Simulation summary

## CsMg2BiH2 (space group P-3m1)
derived from G₀W₀@r2SCAN (with r2SCAN's spin-orbit coupling added) results
calculated mismatch between 1.7 eV and the gap by G0W0 with spin-orbit coupling: 0.26 eV

## NbSeS3 (space group P-1)
HSE06 results
calculated band gap: 1.41 eV

## hexagonal Tl3BO3 (space group #176)
HSE06 results
calculated least direct gap: 2.23 eV
calculated band gap with spin-orbit coupling: 2.07 eV

## hexagonal Ba2CaCl6 (space group #189)
r2SCAN results
energy of formation: -2.85 eV per atom